Calculated properties

| compound | system | theory | remark | result |
|---|---|---|---|---|
| reaction Rh(acac)(cod)* → Rh(acac)* + cod* on Rh(111) precovered with 0.6 acac per nm² | 1.57 nm² cell, acac: acetylacetonate, cod: 1,5-cyclooctadiene | harmonic transition-state theory on r²SCAN+rVV10//rev-vdW-DF2 | the same calculation in rev-vdW-DF2 missed its lab check on clean surfaces' barriers; DFT didn't follow the whole path; the slab's lower magnetic state isn't used; may be too fast, as any rise to the separated fragments isn't counted | base-10 logarithm of the forward reaction rate constant in s⁻¹ at 200 °C -5.7; base-10 logarithm of the forward reaction rate constant in s⁻¹ at 300 °C -2.1; base-10 logarithm of the forward reaction rate constant in s⁻¹ at 400 °C 0.5; log₁₀ of the reaction probability per gas-surface collision at 300 °C, without blocking by the layer 0.0 |
| (CH₃)₂NNH₂(a) → CH₃N(CH₂)NH₂(a) + H(a) on the Ru(0001) surface with a preadsorbed fluorine density of 11.8 atoms/nm² | 1.02 nm² cell | harmonic transition-state theory on r²SCAN+rVV10//rev-vdW-DF2 | the same calculation in rev-vdW-DF2 missed its lab check on clean surfaces' barriers; the barrier may be too high, as the path starts above the reactants' lowest state; may be too fast, as any rise to the separated fragments isn't counted | base-10 logarithm of the forward reaction rate constant in s⁻¹ at 200 °C 5.6; base-10 logarithm of the forward reaction rate constant in s⁻¹ at 300 °C 6.6; base-10 logarithm of the forward reaction rate constant in s⁻¹ at 400 °C 7.4 |
| elementary step Ir(CH₂CHCH₂)(CO)₃* → Ir(CH₂CHCH)(CO)₃* + H* on H-covered Ir(211) with 5.5 preadsorbed H atoms per nm² | 1.82 nm² cell | harmonic transition-state theory on rev-vdW-DF2 | this method missed its lab check on clean surfaces' barriers; an adsorbed state may be short-lived; it may split as it lands; may be too fast, as any rise to the separated fragments isn't counted | base-10 logarithm of the forward reaction rate constant in s⁻¹ at 200 °C 6.4; base-10 logarithm of the forward reaction rate constant in s⁻¹ at 300 °C 7.5; base-10 logarithm of the forward reaction rate constant in s⁻¹ at 400 °C 8.4 |
| NH₃(ads) → NH₂(ads) + H(ads) on Mo(321) at a CO precoverage of 9.0 nm⁻² | 1.11 nm² cell | harmonic transition-state theory on optB88-vdW//rev-vdW-DF2 | the same calculation in rev-vdW-DF2 missed its lab check on clean surfaces' barriers; the layer has a lower arrangement that the search missed; the search may have missed a lower arrangement of the layer | base-10 logarithm of the forward reaction rate constant in s⁻¹ at 200 °C 0.8; base-10 logarithm of the forward reaction rate constant in s⁻¹ at 300 °C 2.8; base-10 logarithm of the forward reaction rate constant in s⁻¹ at 400 °C 4.3 |